DFT results

Crystal	System	Theory	Remark	TS bond distance of the cleaving Si–Si bond [Å]	Magnitude of the TS imaginary frequency with the slab atoms held fixed [cm⁻¹]	Transition-state net Bader charge of the adsorbate [e]	ZPE(TS) − ZPE(reactant state) [eV]
the reaction Si3H8* → SiH3SiH2* + SiH3* on Si-terminated PtSi(011) (axes b < a < c) precovered with 3.8 CH3 per nm²	1.58 nm² cell	rev-vdW-DF2	-	2.57	131	-0.02	-0.04
the reaction SiH3SiH2* → SiH3* + SiH2* on Si-terminated Mo3Si(110) precovered with 14.8 Si per nm²	1.35 nm² cell	rev-vdW-DF2	the layer has a lower arrangement that the search missed	2.66	148	0.03	-0.04
reaction Si2H6* → 2 SiH3* on Ni-terminated δ-Ni2Si(100) (axes b < a < c) precovered with 5.7 CO per nm²	surface cell area 1.05 nm²	rev-vdW-DF2	the layer rearranges into a higher form than its reference, and a lower one may exist	3.24	348	0.33	-0.03
bond scission in SiH3SiH2SiH2* to give SiH2SiH2* and SiH3* on NiSi(010) with a mixed Ni–Si termination (axis convention b < a < c)	-	rev-vdW-DF2	-	3.30	125	0.15	-0.02
reaction Si2Cl6* → 2 SiCl3* on Si-terminated tetragonal MoSi2(112) precovered with 3.2 N(CH3)2 per nm²	surface cell area 1.24 nm²	rev-vdW-DF2	DFT didn't follow the whole path; further bonds break past the saddle	3.07	70	-1.07	-0.04